Simulation summary

* bare Cu(111), Si atom (bonded to 3 H and N, and to 3 Cu of the surface; one of 2 alike) of intact adsorbed trisilylamine, coverage 1.14 per nm²: r2SCAN+rVV10 shortest bond length Si-H 1.49 Å, longest bond length Si-H 1.65 Å, bond length Si-N 1.77 Å, shortest bond length Si-Cu (to the surface) 2.36 Å, longest bond length Si-Cu (to the surface) 2.73 Å, height above the adsorbate-free surface's top heavy atom 2.0 Å
* clean monoclinic ZrO2(-111) slab, Si atom (in H6NSi2; bonded to 3 H and N; one of 2 alike) of reacted trisilylamine (split into SiH3 (on O) and H6NSi2 (on Zr)), surface coverage 0.75 nm⁻²: r2SCAN+rVV10 (remark: other products may be lower) shortest bond length Si-H 1.48 Å, longest bond length Si-H 1.51 Å, bond length Si-N 1.71 Å, height above the adsorbate-free surface's top heavy atom 1.8 Å
* adsorbate-free W (110) facet, Si atom (in C6H15NSi; bonded to 2 H and N, and to 3 W of the surface) of reacted SiH3(NiPr2) (split into C6H16NSi (on W) and H (on W)), surface coverage 0.88 nm⁻²: r2SCAN+rVV10 (remark: other products may be lower) shortest bond length Si-H 1.49 Å, longest bond length Si-H 1.71 Å, bond length Si-N 1.85 Å, shortest bond length Si-W (to the surface) 2.53 Å, longest bond length Si-W (to the surface) 2.76 Å, height above the adsorbate-free surface's top heavy atom 2.0 Å
* adsorbate-free Mo (110) facet, Si atom (bonded to 3 H and N, and to 3 Mo of the surface) of intact adsorbed SiH3(NiPr2), surface coverage 0.89 nm⁻²: r2SCAN+rVV10 (remark: at best metastable, as a reacted form is lower) shortest bond length Si-H 1.49 Å, longest bond length Si-H 1.71 Å, bond length Si-N 1.85 Å, shortest bond length Si-Mo (to the surface) 2.54 Å, longest bond length Si-Mo (to the surface) 2.78 Å, height above the adsorbate-free surface's top heavy atom 2.0 Å